First-principles data

## (1 1 1)-oriented GaNi<sub>6</sub>As surface (#123)
DFT-r2SCAN results
WF: 4.61 eV

## (1 5 0)-oriented In<sub>4</sub>NiSr surface (#63), non-spin-polarized
DFT-r2SCAN results
WF: 3.65 eV

## (10-12)-oriented Ti<sub>3</sub>ZnN<sub>2</sub> surface (#194)
DFT-r2SCAN results
WF: 3.42 eV

## TaW5 (Cmmm), (100) surface
DFT-r2SCAN results
WF: 4.81 eV

## (1 0 0)-oriented C1b SnAuMn surface
DFT-r2SCAN results
WF: 4.43 eV

## (0 0 1)-oriented Fe<sub>6</sub>VGe surface (#123)
DFT-r2SCAN results
WF: 4.16 eV

## (1 0 7)-oriented MgTb<sub>2</sub> surface (#139)
DFT-r2SCAN results
WF: 3.13 eV

## SrPtSi (P213), (201) surface
DFT-r2SCAN results
WF: 3.45 eV

## (1 1 1)-oriented Cu<sub>4</sub>CaP<sub>2</sub> surface (#136)
DFT-r2SCAN results
WF: 3.51 eV

## (1 0 0)-oriented IrFeO<sub>4</sub> surface (#109)
DFT-r2SCAN results
WF: 6.31 eV

## (2 1 1)-oriented CsCl-type RhSc surface
DFT-r2SCAN results
WF: 3.38 eV

## (1 2 1)-oriented Ga<sub>9</sub>Ag<sub>2</sub>Mg<sub>3</sub> surface (#71)
DFT-r2SCAN results
WF: 4.15 eV